{"compound": "amorphous Ga2O3", "system": "O atom (neighbours Ga at 1.86 Å (which has 5 O), Ga at 1.86 Å (4 O), Ga at 1.89 Å (5 O)), defect-free, quenched sample 8", "method": "r2SCAN ΔSCF", "remark": "not checked against measurements; a learned potential made the glass", "O 1s BE shift vs. mean O BE of the defect-free film [eV]": -0.19}
{"compound": "hydrolysis of the Sn–O bond in the SnO2 cluster model Sn(OH)F2-OSn(OH)3 by H2O in aqueous solution", "system": "3 further explicit waters, in pure water, hydrolysis", "method": "PBE0-D3(BJ)/SMD//B3LYP-D4", "remark": "this method missed its lab check; includes the metal's uptake of water; the metal may hold too few waters; forms with a further bridge, which can be much lower, were left out", "Gibbs energy change ΔG for forming the prereaction complex from the separated reactants at 25 °C [kJ mol⁻¹]": -125.3, "transition-state Gibbs energy with respect to the separated reactants (Sn–O scission, 25 °C) [kJ mol⁻¹]": -77.0, "Gibbs free energy of the product complex relative to the separated reactants at 25 °C [kJ mol⁻¹]": -102.0}
{"compound": "amorphous gallium-zinc oxide (1:1 Ga:Zn)", "system": "Ga atom (bonded to 4 O; 2.45 Å from the defect) at interstitial H (charge +1; as a hydroxyl; nearest metals Ga at 2.4 Å, Zn at 2.5 Å, Ga at 2.6 Å, Zn at 3.1 Å and Zn at 3.1 Å)", "method": "LAK on r2SCAN geometries", "remark": "such values missed their lab check; a learned potential made the glass; includes a lasting rearrangement of the glass", "gallium-71 quadrupolar coupling C_Q [MHz]": 14.2}
{"compound": "a single Pt adatom at an A step (with a square microfacet) of Zr(0001)", "method": "transition-state theory on RPBE with PBEsol's prefactor", "remark": "the same calculation in r2SCAN+rVV10 missed its lab check on barriers; the program warned about an electronic state; the slab's magnetism may be an artefact", "jump rate per path parallel to the step at its foot, 25 °C [s⁻¹]": 2800, "jump rate per path parallel to the step at its foot, 100 °C [s⁻¹]": 180000, "jump rate per path parallel to the step at its foot, 250 °C [s⁻¹]": 1.9e+07, "jump rate per path parallel to the step at its foot, 400 °C [s⁻¹]": 2.6e+08}
{"compound": "Co", "space_group": "Fm-3m, cubic", "system": "Ti-Ti pair (Ti on Co's site), 108-site supercell, 4.98 Å apart, on lattice sites 4.97 Å apart, sharing 1 host neighbour, parallel moments", "method": "DFT (r2SCAN)", "local magnetic moment on Ti [μ_B]": 0.73}
{"compound": "amorphous In-Ga-Zn oxide (In:Ga:Zn = 2:3:1)", "system": "O atom (of a hydroxyl; neighbours Zn at 2.02 Å (which has 4 O), In at 2.19 Å (6 O), In at 2.25 Å (6 O); H at 1.017 Å; 1.02 Å from the defect) at interstitial H (charge +1; as a hydroxyl; nearest metals Ga at 2.5 Å, In at 2.6 Å, Zn at 2.7 Å, In at 2.8 Å and Ga at 2.8 Å), 1 eV broadening, energy scale calibrated to ZnO's measured peak", "method": "r2SCAN with a full core hole", "remark": "such values missed their lab check; a learned potential made the glass", "oxygen K-edge photoabsorption onset (defined by σ reaching 0.25 Mb) [eV]": 533.20, "O K-edge XAS centroid (528–548 eV) [eV]": 539.79, "position of the 1st of 2 absorption peaks at the O K edge [eV]": 534.5, "energy of the 2nd of 2 maxima in the oxygen K-edge X-ray absorption spectrum [eV]": 539.1}
{"compound": "InGaZnO4", "space_group": "P2/m, monoclinic", "system": "substitutional vanadium impurity at the Ga site, Ga and Zn ordered in rows, charge 0, spin 1, about Cs symmetry, nucleus: In with 6 O at 2.15 to 2.21 Å, 3.63 Å from the atom with the most spin, mean of 2 alike", "method": "hybrid DFT (HSE06)", "remark": "the isotropic part lacks core polarization", "smallest-magnitude principal component of the indium-115 hyperfine interaction [MHz]": 24.6, "¹¹⁵In A-tensor principal component (middle in magnitude) [MHz]": 24.8, "principal ¹¹⁵In hyperfine coupling constant of largest magnitude [MHz]": 27.7}
{"compound": "hydroxylated anatase TiO2(001) surface (4.7 terminal OH/nm²)", "system": "C atom (bonded to 2 H and 2 C) of intact adsorbed EtCOOH, coverage 0.78 per nm²", "method": "PBEsol ΔSCF on r2SCAN+rVV10 geometries", "remark": "the real surface's full reconstruction is left out", "C 1s binding energy (referenced to the vacuum level of the adsorbate-free surface, calibrated to one measured line) [eV]": 290.86}
{"compound": "a free-standing (101) film of 8 cation layers cut from polar orthorhombic (Pca21) Hf0.5Zr0.5O2", "system": "polar axis c, Hf and Zr in alternate planes, with 3 NH3 taken up on each face per 37 Å² cell", "method": "r2SCAN+rVV10", "remark": "not checked against measurements; it may have no barrier to the lower form; only metastable", "avg. Bader charge of O (CN = 3, +P surface) [e]": -1.31, "avg. OH–cation bond length (CN 2, positive polar face) [angstrom]": 2.19, "⟨q_Bader⟩ for OH coordinated by 2 cations on the positive polar face [e]": -0.73}
{"compound": "amorphous In-Ga oxide (In:Ga = 2:1)", "system": "O atom (bonded to 2 In and 2 Ga; 3.83 Å from the defect) at an O vacancy holding one H (charge -1; as H on metal; the missing O was bonded to 1 In and 2 Ga; nearest metals In at 1.7 Å, Ga at 1.9 Å, Ga at 2.4 Å, In at 3.2 Å and Ga at 3.4 Å)", "method": "HSE06 on r2SCAN geometries", "remark": "such values missed their lab check; a learned potential made the glass; it may ionize in a larger cell; metals trap two of the electrons, and in HSE06 such forms are almost never as stable as charge +1", "¹⁷O QCC (C_Q) [MHz]": 1.05}
{"compound": "the fourth transition state in the aqueous cleavage of the Si-Si bond of SiH2(SiH3)-SiH3 (a cluster model of silicon) by F⁻", "system": "6 further explicit waters, etchant at 1 mol/L, associative path; at this point: 2 H transfers", "method": "ωB97M-V/SMD//B3LYP-D4", "partial charge on the central Si from IAO population analysis [e]": 0.89, "IAO partial charge of the leaving silicon atom [e]": 0.04}
{"compound": "α-cristobalite SiO2(101) with 4.9 single silanols per nm²", "system": "intact adsorbed MoCl5, coverage 0.61 per nm²", "method": "r2SCAN on r2SCAN+rVV10 geometries", "vacuum level (VL) shift due to the adsorbate, referenced to the adsorbate-free surface [eV]": 0.04}
{"compound": "SiO2 on the polar faces of 4H-SiC (model 4)", "system": "C atom (bonded to 1 H at 1.08 Å, 1 C at 1.55 Å and 2 Si at 1.85 to 1.93 Å; 1.2 Å from the defect's centre; 1.5 Å into the 4H-SiC from the interface at the Si face (0001) of 4H-SiC) at a regular C-C bond with added 2 F (charge 0; 0.4 Å into the 4H-SiC from the interface at the Si face (0001) of 4H-SiC) in a stack", "method": "hybrid DFT (HSE06)", "remark": "one small model of the interface; a bond of the stack has broken; the named bond stays whole, and another breaks", "ground-state C partial charge from intrinsic atomic orbitals [e]": -0.70}
{"compound": "ordered Ga0.5Al0.5Sb", "space_group": "P-4m2, tetragonal", "system": "point defect Li_Ga, an ordered alloy, in the growth that favours it most, with chemical potentials relative to the elements of -1.01 eV for Li and -0.41 eV for Ga", "method": "r2SCAN+rVV10 with HSE06 band edges", "remark": "not checked against measurements", "defect formation energy ΔHD,q (q = -2, EF = EV) [eV]": 2.27, "formation energy with the Fermi level at midgap [eV]": 1.18}
{"compound": "bare θ-TaN(0001), ending in Ta", "system": "ordered monolayer of the amine C6H7N (R-NH2 → RNH2*, R = phenyl), 3.36 molecules per nm², 1 per cell", "method": "optB88-vdW on rev-vdW-DF2 geometries", "remark": "this kind of calculation missed its lab check; such changes were mostly too negative; noisy by about 0.05 eV; a ring has leant over, and binds through its carbons", "work function change upon coating [eV]": -2.55}
{"compound": "pristine W(110)", "system": "C atom (bonded to 3 H and Al, and to W of the surface) of intact adsorbed AlMe2(OiPr), coverage 0.88 per nm²", "method": "r2SCAN ΔSCF on r2SCAN+rVV10 geometries", "remark": "its lab check passed, but had no case like this; at best metastable, as a reacted form is lower", "C 1s binding energy (referenced to the Fermi level, calibrated to one measured line) [eV]": 283.40}